DFT results

* K2NaNbSe4, (100) film, about 12 Å thick (on the ordered crystal's own axes), with S for the outermost Se: DFT (r2SCAN) E_vac − E_CBM 3.72 eV
* ZnGeO3 (Pnma), (100) surface, 7.6 Å film: MS-B86bl E_vac − E_CBM 4.67 eV
* stannite Cu2HgSiTe4 (I-42m), (100) face, slab thickness = 12.2 Å: DFT-PBEsol E_vac − E_CBM 4.70 eV
* MgBe2P2 (P-3m1), (10-11) face, slab thickness = 14.0 Å: PBEsol+D3(BJ) E_vac − E_CBM 3.34 eV
* In5AsSb4 (I-4), (100) face, slab thickness = 5.1 Å: DFT-PBEsol E_vac − E_CBM 4.14 eV
* SrBiO3 (R-3), (11-20) face, slab thickness = 9.1 Å: hybrid DFT (HSE06) E_vac − E_CBM 3.82 eV
* Cs2SiH6 (P-3m1), (11-20) face, slab thickness = 8.6 Å: HISS+SOC E_vac − E_CBM 1.75 eV
* LiBa2AgP2 (P-6m2), (11-20) face, slab thickness = 8.9 Å: r2SCAN+D3(BJ)-ATM+SOC E_vac − E_CBM 2.15 eV
* InGaSTe, Te_S^{×} in a sheet, simulation box of 36 atoms: r2SCAN+D4 (remark: doubtful) E_vac − E_CBM 4.13 eV
* Na2HgSe2 (I4/mmm), (100) face, slab thickness = 10.6 Å: hybrid DFT (HSE06) E_vac − E_CBM 3.32 eV
* Cs2PoAt6 (Fm-3m), (111) face, slab thickness = 13.8 Å: TASK E_vac − E_CBM 3.69 eV
* Li2ZnGeO4 (lithium zinc germanate) (Pmn21), (010) face, slab thickness = 11.0 Å: DFT-PBEsol E_vac − E_CBM 2.93 eV
* 2H-VSe2 (P63/mmc), sheet, 2 layers: HSE06+D3(BJ) (remark: doubtful) E_vac − E_CBM 5.40 eV
* Sr3SeTe2 (Immm), (001) face, slab thickness = 13.8 Å: DFT-PBEsol E_vac − E_CBM 2.93 eV
* HgZn2S3, (11-20)-cut slab, approximately 8 Å thick, indexed in the ordered unit cell, with Se on the outermost S sites: PBEsol+D3(BJ) E_vac − E_CBM 4.19 eV
* CdSnO3 (P21/m), (010) surface, 8.1 Å film: DFT (LDA) E_vac − E_CBM 5.25 eV
* ZnAl4As4Se (R3m), (11-20) face, slab thickness = 6.0 Å: vdW-DF3-opt2 E_vac − E_CBM 5.00 eV
* MgSiPAs, (010)-cut slab, t_film ≈ 8 Å, surface ∥ parent {110}_tet: hybrid DFT (HSE06) E_vac − E_CBM 4.12 eV
* Pb4CdS5 (I4/m), (100) surface, 9.2 Å film: MS-PBEl E_vac − E_CBM 3.15 eV
* Mo3Re2S10 (Cm), nanosheet, 1L: rev-vdW-DF2 E_vac − E_CBM 4.41 eV
* In2Ga3P2Sb3 (Cm), (010) surface, 8.5 Å film: DFT (r2SCAN) E_vac − E_CBM 3.88 eV
* MgZn2SSe2 (P3m1), (11-20) face, slab thickness = 4.0 Å: optPBE-vdW E_vac − E_CBM 3.62 eV
* RbNaHg2Br6 (R-3), (11-20) face, slab thickness = 10.7 Å: hybrid DFT (HSE06) (remark: doubtful: the cells may differ in a second way, such as a distortion that only some of them made, so their differences needn't come from the stated change) E_vac − E_CBM 3.70 eV
* Cs2Ni3S4 (Fmmm), (110) surface, 5.0 Å film: r2SCAN+rVV10 (remark: doubtful: the cells may differ in a second way, such as a distortion that only some of them made, so their differences needn't come from the stated change) E_vac − E_CBM 2.76 eV
* Hg2ZnS3 (Cmc21), (010) face, slab thickness = 10.5 Å: WC E_vac − E_CBM 4.77 eV
* CdSnS2 (P63mc), (11-20) surface, 6.0 Å film: hybrid DFT (HSE06) E_vac − E_CBM 3.00 eV
* Cs2SnBr4I2 (I4/mmm), (100) face, slab thickness = 4.0 Å: AM05 E_vac − E_CBM 4.37 eV
* Nb2Te3 (P21/m), (010) face, slab thickness = 5.4 Å: hybrid DFT (HSE06) (remark: doubtful: this k-mesh is coarse for a metal) E_vac − E_CBM 4.34 eV
* La2SnSe5 (Pbam), (100) surface, 8.1 Å film: DFT-PBEsol E_vac − E_CBM 5.28 eV
* Ga3Al2P2Sb3 (R3m), (11-20) face, slab thickness = 6.2 Å: DFT (LDA) E_vac − E_CBM 4.94 eV
* Cs2PtF6 (cesium hexafluoroplatinate(IV)) (Fm-3m), (110) face, slab thickness = 9.5 Å: vdW-DF-C09 E_vac − E_CBM 4.08 eV
* CdHg4S2Se3 (Imm2), (010) face, slab thickness = 8.5 Å: DFT (r2SCAN) E_vac − E_CBM 4.72 eV